Computed values

Co₂GeSiV [Cmcm] by HISS (remark: doubtful: the cells may be in different spin or electronic states, so their differences needn't come from the stated change) → magnetization M 0.59 μB per atom
Hg₅Mn₂ (100) surface [P4/mbm], 4.9 Å slab by r²SCAN+rVV10 → magnetization M 1.29 μB per atom
CoFCl [P21/m], sheet, 2 layers by mTASK → magnetization M 1.00 μB per atom
Ca₂I₆Mn [P-31m] by SOGGA → magnetization M 0.56 μB per atom
MgO₄Ru [I4₁/a] by LAK → magnetization M 0.33 μB per atom
BaF₁₂Rh₂ [P-1] by r²SCAN+D3(BJ) → magnetization M 0.27 μB per atom
BiFeMnO₆Sc [R3] by DFT (r2SCAN) → magnetization M 0.70 μB per atom
KGdTe4 [P4/nbm] by DFT (PBEsol) → magnetization M 1.16 μB per atom